DFT results

Sn–O bond scission in Sn(OH)2F-OSn(OH)3, a molecular model of SnO2, via acidic hydrolysis with H3O⁺ in water, hydrolysis reaction, 3 additional explicit waters, etchant concentration 1 mol/L by r2SCAN-D4/SMD//B3LYP-D4 (remark: this method missed its lab check; the metal has fewer neighbors than in many solids, so may react far more easily than its film; the metal may hold too few waters; ωB97M-V's barriers on metals are below measured ones; forms with a further bridge, which can be much lower, were left out) -> Gibbs energy barrier at 25 °C (largest rise from the reactants or any minimum reached first) 44.5 kJ/mol, log10 of the Eyring rate per bond in s⁻¹ (25 °C, 1 mol/L of etchant) 5.0
amorphous mixed oxide of indium, gallium and zinc in the atomic proportions 2:1:1, O atom (bonded to 2 In and 2 Zn; 3.22 Å from the defect) at interstitial H (charge -1; as H on metal; nearest metals In at 1.8 Å, In at 2.3 Å, Zn at 2.4 Å, Zn at 3.0 Å and Zn at 3.1 Å) by LAK on r2SCAN geometries (remark: such values missed their lab check; a learned potential made the glass; usually not the lowest form at this charge; the sign means little, as η is near 1) -> quadrupole coupling C_Q of ¹⁷O -1.61 MHz
α-cristobalite SiO2(101) with OSiMe3 and OH coverages of 2.4 and 2.4 nm⁻², C atom (in a molecule with no bond to the surface; bonded to 3 H and C) of intact adsorbed acetic acid, adsorption density 0.61 nm⁻² by r2SCAN on r2SCAN+rVV10 geometries (remark: one of several forms of this termination; at best metastable, as a reacted form is lower) -> Bader charge of C (ground state) 0.03 e, Bader charge of C (with the core hole, counting its charge) -1.11 e, adsorbate's gain of Bader electrons with the core hole (which overstates the charge transfer) 0.08
near-interfacial O_i defect in an a-Al2O3/a-InGaZnO4 stack, 5.0 Å from interface 2 in a-Al2O3, coordinated by 2 Al and 1 O in the 0 charge state and by 3 Al in the -2 charge state by HSE06 (remark: one site in one model; a metastable level; not converged with the cell's size; this method missed its lab check) -> vertical level above valence band of amorphous InGaZnO4 (charge -1 to -2) 3.38 eV, relaxation energy after the vertical transition (charge -1 to -2) 1.52 eV, vertical level above valence band of amorphous InGaZnO4 (charge -2 to -1) 0.47 eV, relaxation energy after the vertical transition (charge -2 to -1) 1.38 eV, mass-weighted displacement ΔQ between the charge states (-1/-2) 3.0 amu^½ Å
gaseous Al(OAc)3⁻, doublet, rearranged, anion of: tris(acetato)aluminium by ωB97X-D3(BJ) (remark: the ion is at best metastable) -> shortest Al-O distance 1.774 Å
polar dissociation of an isolated Sb(OH)3 molecule to Sb(OH)2⁺ and OH⁻ by electron impact by r2SCAN-D4//ωB97X-D3(BJ) (remark: not checked against measurements) -> thermochemical threshold energy at 0 K 9.56 eV
polar orthorhombic (Pca21) Hf0.5Zr0.5O2 with Ca on 3.12% of the cation sites and compensating vacancies on 1.56% of the O sites, (111) film at +3% biaxial strain, one quasi-random Zr16Hf15CaO63 cell, single domain, axis 1 the long one and 3 along the polarization as counted from fluorite by r²SCAN (remark: not checked against measurements) -> elastic constant C44 68 GPa, elastic constant C55 25 GPa, elastic constant C66 74 GPa
HfO2 on (001) germanium, Hf atom (bonded to 6 O at 1.95 to 2.63 Å; 2.8 Å into the amorphous HfO2 from the interface) in a stack by r2SCAN ΔSCF on HSE06 geometries (remark: atoms' shifts narrowly missed their lab check; one small model of the interface; the frozen core made Hf's shifts 21% too large in test molecules) -> core-level Hf 4f binding-energy shift (relative to the mean line inside the amorphous HfO2) -0.22 eV
HCl(ads) on CO-precovered Ir(111) with a CO areal density of 5.8 × 10^14 cm⁻², slab cell with a surface area of 1.03 nm² by optB88-vdW//rev-vdW-DF2 (remark: the same calculation in rev-vdW-DF2 missed its lab check on clean surfaces; it binds differently on the clean surface) -> change in adsorption energy from the clean surface (positive if weaker) -0.05 eV
amorphous SiN:H containing 20 at.% hydrogen (modeled as Si44N62H26), reaction Si-H + H2S → Si-SH + H2 of one molecule with one Si-H bond, at one 1.48 Å Si–H bond selected for a low transition-state energy, attacked Si coordinated by 1 H and 3 N, leaving H by 1 Si by PBE0-D3(BJ) on r2SCAN+rVV10 geometries (remark: the same calculation in r2SCAN+rVV10 missed its lab check on reaction energies; the glass is a bond-switching model; other bonds change too) -> reaction energy (from the free gas and the empty glass, with the by-product removed to the gas, negative if favourable) -0.66 eV
clean (10-10) surface of AlN, surface Al atom (bonded to 3 N, and to Cl of the adsorbate; 0.1 Å above the adsorbate-free surface's top heavy atom) beside reacted MoO2Cl2 (split into ClMoO2 (on Al and N) and Cl (on Al)), adsorption density 1.08 nm⁻² by HSE06 ΔSCF on r2SCAN+rVV10 geometries (remark: its lab check passed, but had no case like this; its calibration, in a metal, may not carry over; other products may be lower) -> core-level Al 2p3/2 binding energy (from the vacuum level of the adsorbate-free surface, calibrated to one measured line) 77.36 eV
pristine Mo(110) surface, reaction Mo(CO)6 → Mo(CO)5* + CO* (dissociative adsorption), in-plane supercell area 1.12 nm² by r2SCAN+rVV10 (remark: the saddle covers only a later part of the step) -> Bader charge of the reacting C atom at the transition state -0.11 e
SrTiO3 perovskite, (111) film at +1% biaxial strain, space group P1, pseudocubic axes a ≤ b ≤ c, single domain at 0 K and fixed strain by PBEsol (remark: the same calculation in r2SCAN+rVV10 missed its lab check; functionals disagree on how polar it is; seems to include a switch that may be irreversible; the cell is polar, so this may be a frozen ferroelectric's response; r2SCAN+rVV10 missed a lab check of how strain shifts anatase's soft mode; omits the quantum motion that keeps real SrTiO3 non-polar) -> polarization induced by 1 MV/cm (normal to the film, in the softer sense) 39.76 μC/cm², energy density stored at 1 MV/cm (normal to the film, in the softer sense) 4.99 J/cm³
transition state in the aqueous cleavage of the Zr-O bond of Zr(OH)2F-OZr(OH)3 (a cluster model of ZrO2) by water, 3 further explicit waters, in pure water, hydrolysis; at this point: Zr-O breaks by B3LYP-D4/C-PCM -> Zr-O distance (bond to the leaving group) 3.194 Å, magnitude of the imaginary frequency 65 cm-1
monoclinic HfO2 in P21/c, interstitial C, in the lowest form on its migration path by HSE06 (remark: a rival form or path lies close; not checked against measurements) -> relaxation volume (charge -2, Fermi level at the valence band top) 10.4 Å³, relaxation volume (charge -2, Fermi level at the conduction band bottom) 10.3 Å³
amorphous mixed oxide of indium, gallium and zinc in the atomic proportions 2:2:1, O atom (neighbours In at 2.12 Å (which has 5 O), In at 2.15 Å (5 O), In at 2.27 Å (6 O), In at 2.40 Å (5 O); 2.55 Å from the defect) at interstitial H (charge -1; as H on metal; nearest metals In at 1.9 Å, In at 2.0 Å, In at 2.8 Å, In at 3.1 Å and In at 3.4 Å) by LAK ΔSCF on r2SCAN geometries (remark: not checked against measurements; a learned potential made the glass; usually not the lowest form at this charge; without the cell's charged background, about 0.2 eV higher per unit of positive charge) -> core-level O 1s binding-energy shift (relative to its element's mean in the defect-free film) -0.91 eV